DFT results

compound; system; functional; remark; result
the reaction C2H6* → 2 CH3* on Al-terminated RuAl(100); -; optB88-vdW//rev-vdW-DF2; not checked against measurements; Δ_rE for separately adsorbed species -0.40 eV
the aqueous cleavage of the Sn-O bond of Sn(OH)3-OIn(OH)2(H2O) (a cluster model of an oxide of In, Ga, Zn or Sn, such as IGZO or ITO) by HF with H3O⁺; 3 further explicit waters, etchant at 1 mol/L, its parts already together, a path on which the metal first binds the new group; B3LYP-D4/C-PCM; "this method missed its lab check; the metal has fewer neighbors than in many solids, so may react far more easily than its film; the metal may hold too few waters; ωB97M-V's barriers on metals are below measured ones; forms with a further bridge, which can be much lower, were left out"; Gibbs free energy increase at 25 °C between the two points that define the ωB97M-V barrier 51.8 kJ mol⁻¹